First-principles data

compound	symmetry	functional	computed band gap [eV]
Ti3SnO8	P-43m	PBEsol	2.28